We ran optB88-vdW on the (1 0 0) facet of IrPtGeSi [Pmn2₁, No. 31] (7.2 Å thick film) and found that its electron work function is 5.05 eV.

When TaNb₃N₄ [P6̄m2, No. 187] is calculated with PBE, the cell parameter a is 2.957 Å and the c lattice constant is 11.54 Å.

When the (1 1 0) facet of NaAuPb [Fmmm, No. 69] (4.9 Å thick film) is calculated with optB88-vdW, the electronic DOS in a window of about ±0.2 eV centered on the Fermi energy is 0.551 states/eV per atom.

We ran PBE on the (1 1 0) facet of chalcopyrite CuGaSe₂ (8.0 Å thick film) and found that its surface energy per unit area is 0.33 J m-2.

When the (112̄0) facet of alpha-NiS [P6₃/mmc, No. 194] (3.4 Å thick film) is calculated with PET-OMAD-S (machine-learned potential), the surface energy per unit area is 0.24 J m-2.

We ran PBEsol on the (1 1 0) facet of CuAu-type NiPt (7.6 Å thick film) and found that its surface energy per unit area is 2.45 J m-2.

We ran rVV10 on W₂GeSi₃ [Amm2, No. 38] and found that its electronic DOS in a window of about ±0.4 eV centered on the Fermi energy is 0.178 states/eV per atom.

When 2H-NbS₂ is calculated with LDA (remark: doubtful: it includes the strain energy of another functional's geometry), the formation energy is -1.22 eV/atom. Measurements on NbS2 (phase not stated) find a formation enthalpy of -356 kJ/mol, or -1.23 eV/atom (298.15 K).